First-principles data

We ran GGA-PBE on CoNi2Cu3 (Pmmm, #47) (uniaxially strained by -2% along [010]) and found that its volume per atom is 11.4 Å³/atom.
We ran GGA-PBE on Sn2Ge2SeTe3 (Cm, #8) (uniaxially strained by -0.8% along [001]) and found that its longest Te bond length in the first coordination shell is 3.360 Å and its mean ε_trans is 0.302 %.
We ran r²SCAN on Sr4RuIrO8 (C2/m, #12) and found that its magnetization M is 0.22 Bohr magnetons per atom.
We ran GGA-PBE on beta-SrSi2 (-3% (110) biaxial strain) and found that its N(E) within ~0.2 eV of E_F is 0.299 states/eV per atom, its elastic strain energy is 19.29 meV per atom and its mean in-plane stress σ_∥ (positive = tensile) is -4.742 GPa.
When cubic BaZrO3 (Pm-3m) is calculated with SCAN, the calculated smallest direct gap is 4.040 eV. In experiments on it, the smallest direct gap is 5.3 eV (cubic perovskite, Γ-Γ).
When ordered TaAs0.5P0.5 (Imm2, #44) (ε = +4.5% along [010], all other strain components zero) is calculated with GGA-PBE, the calculated E_g is 0.00 eV.
We ran r²SCAN on In2B3N5 (Imm2, #44) and found that its volume per atom is 9.0 Å³/atom.
When a sheet of ordered GeSe0.5Te0.5 (biaxial in-plane strain ε = +1.5%) is calculated with GLLB-SC, the calculated E_g is 1.32 eV.
We ran revPBE on BaSrHf2O6 (Fm-3m, #225) (-3.6% (001) biaxial strain) and found that its calculated smallest direct gap is 3.724 eV.
When HfAlC2 (R-3m, #166) is calculated with GGA-PBE, the N(E) within ~0.2 eV of E_F is 0.535 states/eV per atom and the Fermi-surface average of v_F is 4.535 10⁵ m/s.
We ran r²SCAN on KTl2AsO4 (I-42m, #121) and found that its minimum optical phonon frequency ω_min at the Γ point (imaginary modes negative) is 48.94 1/cm.
We ran GGA-PBE on In3GaAl2N6 (P3m1, #156) (uniaxially strained by +1.6% along [11-20]) and found that its mean ε_trans is -0.430 %.
When Sn6Ge5Si (Cm, #8) is calculated with PET-OMat-S (machine-learned potential), the bulk elastic modulus is 45 GPa.
When ordered InP0.5As0.5 (Pm, #6) is calculated with SevenNet-l3i5 (machine-learned potential) (remark: without LO-TO splitting), the highest phonon wavenumber at q = 0 (without LO–TO splitting) is 318 1/cm.
When L11 PdPt (R-3m) is calculated with LAK, the N(E) within ~0.2 eV of E_F is 1.883 states/eV per atom and the Fermi-surface average of v_F is 3.228 10⁵ m/s.
We ran r²SCAN on Hf2NbTi3C6 (C2/m, #12) (-1.2% (001) biaxial strain) and found that its longest Ti bond length in the first coordination shell is 2.238 Å and its ε_⊥ (normal to the (001) plane) is 0.579 %.